{"formula": "SrB2C2", "sg": "I4/mcm, #140", "case": "(100) slab, film 10.8 angstroms in thickness", "xc": "r2SCAN", "surface energy [J/m^2]": 1.90}
{"formula": "Sr3Ta2O8", "sg": "R-3m", "case": "neutral Sr vacancy (4-fold site), 52-atom cell", "xc": "AM05", "total magnetization of the cell [μ_B]": 1.993}
{"formula": "tetragonal PdO", "sg": "P4_2/mmc, #131", "case": "neutral Pd vacancy defect, 32-atom supercell, O-rich conditions", "xc": "r2SCAN", "defect formation enthalpy ΔHf [eV]": 0.12}
{"formula": "Ta2Al2Mg4SeN7", "sg": "P1, #1", "case": "distant dopant pair", "xc": "r2SCAN+D3(BJ)-ATM", "remark": "doubtful: it includes the strain energy of another functional's geometry", "defect–defect interaction energy (negative if attractive) [eV]": -0.774}
{"formula": "ZnTe", "sg": "R-3m, #166", "measured": "ZnTe (F-43m): band gap 2.26 eV (bulk)", "xc": "HSE06+D3(BJ)", "calculated widest band gap in the vicinity of the Fermi level [eV]": 1.495, "calculated highest occupied to lowest unoccupied eigenvalue gap [eV]": 1.495}
{"formula": "SnPdAg2", "sg": "P-6m2, #187", "xc": "PBEsol", "formation energy [eV/atom]": 0.08}
{"formula": "ordered Cd0.5Mg0.375Zn0.125O", "sg": "P1, #1", "xc": "PBEsol", "conduction-band effective mass [m_0]": 0.17}
{"formula": "NiLa5Te2", "sg": "Pbam, #55", "case": "(100) slab, film 12.1 angstroms in thickness", "xc": "HSE06", "calculated band gap Eg [eV]": 0.00}